First-principles data

Calculations on the reaction O-H* + HfCpCl3 → O-HfCl3* + CpH (HfCpCl3 = trichloro(cyclopentadienyl)hafnium) at a full inhibitor layer of bis(dimethylamino)dimethylsilane (bound by SiMe2(NMe2)2 + H* → SiC4H12N* + C2H7N; 2.1 per nm²) on non-crystalline SiO2 with 4.1 surface OH groups per square nanometer (1.45 nm² cell, gas at 10 Pa) with transition-state theory on r²SCAN+rVV10 (remark: not checked against measurements; an unconfirmed saddle; one patch of a glass that a learned potential made; the slab has a lower form; with estimated vibrations) yield a log10 of the prefactor of the reaction from the adsorbed state in s⁻¹ (250 °C) of 11.4 and a log10 of the rate constant of the reaction from the adsorbed state in s⁻¹ (250 °C) of -7.4.

Calculations on the reaction O-H* + butanal → O-(butanal·H)* on non-crystalline Al2O3 with 7.2 surface OH groups per square nanometer (1.11 nm² cell, gas at 10 Pa) with transition-state theory on r²SCAN+rVV10 (remark: this method missed its lab check on sticking probabilities; includes a surface proton's move; one patch of a glass that a learned potential made; other bonds change too; the slab has a lower form; with estimated vibrations) yield a log10 of the prefactor of the reaction from the adsorbed state in s⁻¹ (250 °C) of 11.7 and a log10 of the rate constant of the reaction from the adsorbed state in s⁻¹ (250 °C) of 2.9.

Calculations on the reaction [C5H14NSi]* + Hf(NEtMe)4 → NEtMe* + [C5H14NSi]Hf(NEtMe)3* (Hf(NEtMe)4 = tetrakis(ethylmethylamido)hafnium) at a full inhibitor layer of (dimethylamino)trimethylsilane (bound by SiMe3(NMe2) → SiC5H14N* + ½ H2; 1.9 per nm²) on bare Ru(0001) (1.57 nm² cell, gas at 10 Pa) with transition-state theory on r²SCAN+rVV10 (remark: not checked against measurements; from a constrained structure, not a true saddle; with estimated vibrations) yield a log10 of the prefactor of the reaction from the adsorbed state in s⁻¹ (250 °C) of 9.7 and a log10 of the rate constant of the reaction from the adsorbed state in s⁻¹ (250 °C) of -15.3.

Calculations on the reaction Ru(tmm)(CO)3 → C7H5O3Ru* + H* (by C-H scission; Ru(tmm)(CO)3 = tricarbonyl(trimethylenemethane)ruthenium) at a full inhibitor layer of butanethiol (bound by BuSH → C4H9* + S* + ½ H2; 2.7 per nm²), less one molecule per cell, on bare tungsten(110) (1.48 nm² cell, gas at 10 Pa) with transition-state theory on r²SCAN+rVV10 (remark: not checked against measurements; a lower path may exist; from a constrained structure, not a true saddle; other bonds change too; the inhibitors move aside, over an unknown barrier; the top may be a constrained point on the way into the layer; with estimated vibrations) yield a log10 of the prefactor of the reaction from the adsorbed state in s⁻¹ (250 °C) of 13.5 and a log10 of the rate constant of the reaction from the adsorbed state in s⁻¹ (250 °C) of -16.6.

Calculations on the reaction MoCp2H2 → MoH2(C5H5)* + C5H5* (MoCp2H2 = bis(cyclopentadienyl)dihydridomolybdenum) at a full inhibitor layer of butanethiol (bound by BuSH → C4H9S* + ½ H2; 5.6 per nm²) on bare TiN(100) slab (1.78 nm² cell, gas at 10 Pa) with transition-state theory on r²SCAN+rVV10 (remark: not checked against measurements; from a constrained structure, not a true saddle; the inhibitors move aside, over an unknown barrier; the reference layer relaxed to a lower form; with estimated vibrations) yield a log10 of the prefactor of the reaction from the adsorbed state in s⁻¹ (250 °C) of 12.3 and a log10 of the rate constant of the reaction from the adsorbed state in s⁻¹ (250 °C) of -63.8.

Calculations on the reaction N-H* + APTES → N-Si(OEt)2(C3H8N)* + EtOH (APTES = (3-aminopropyl)triethoxysilane) on amorphous Si3N4 with 4.3 NH2 and 4.3 NH per nm² (1.16 nm² cell, gas at 10 Pa) with transition-state theory on r²SCAN+rVV10 (remark: this method missed its lab check on sticking probabilities; a higher saddle may lie on the way; crowded by its periodic images; its edge-sharing tetrahedra may be unusually reactive; one patch of a glass that a learned potential made; the slab has a lower form; with estimated vibrations) yield a log10 of the prefactor of the reaction from the adsorbed state in s⁻¹ (250 °C) of 12.2 and a log10 of the rate constant of the reaction from the adsorbed state in s⁻¹ (250 °C) of -1.0.